We ran rev-vdW-DF2 on GaAlTe3 (space group Cm, #8) and found that its net spin moment is 0.00 μB/atom.
We ran HSE06 on IrSeI (space group F-43m, #216) and found that its calculated minimum direct energy gap is 2.03 eV.
When Ba3CrO5 (space group I4/mcm, #140) is calculated with r2SCAN+U+rVV10, the net spin moment is 0.00 μB/atom.
We ran r2SCAN+rVV10 on Cs2BeMn2Te4 (space group P42/nnm) and found that its ΔEf is -0.86 eV atom⁻¹.
We ran r2SCAN+U on cubic potassium hexafluorochromate(IV) and found that its mass per unit volume is 3.00 g cm⁻³.
We ran r2SCAN on RbAlMo2O8 (space group P-3) and found that its G is 21.8 GPa and its E-modulus is 46 GPa.
When cubic Ca3PCl3 is calculated with DD-RSH-CAM, the calculated E_gap is 3.72 eV.
We ran PBE on CaFe3Ti4O12 (space group Im-3) and found that its ΔEf is -2.38 eV atom⁻¹.